DFT results

## ZnS [F4̄3m, cubic], Sb on S's site at the intrinsic stacking fault on (111), defect charge of -1
r²SCAN results
Bader charge on Sb at the site closest to the fault plane: -0.56 e
d_NN(Sb), site closest to fault plane: 2.481 angstrom
Bader charge on Sb in the bulk-like region far from the fault: -0.55 e
distance between Sb and its closest neighboring atom, far from the fault: 2.477 angstrom

## Sb_Mo in a-MoN, site average
r²SCAN results
remark: a learned potential made the glass
Bader charge of Sb: 0.98 e
volume assigned to antimony by Bader partitioning of the charge density: 16.4 Å3
magnetic moment per Sb atom: 0 μB
nearest-neighbour distance from Sb: 2.17 angstrom

## excess Sb atom in non-crystalline Ti₃₈B₂₅N₃₇, starting positions at the largest voids, after relaxation, mean over sites
r²SCAN results
remark: a learned potential made the glass
Bader charge of Sb at the saddle point of the lowest-barrier hop: 0.11 e
Bader atomic volume of Sb at the saddle point of the lowest-barrier jump: 23.6 Å3
m_Sb at the transition state (TS) of the lowest-barrier hop: 0 μB
distance from Sb to its nearest atom at the easiest hop's saddle: 2.26 angstrom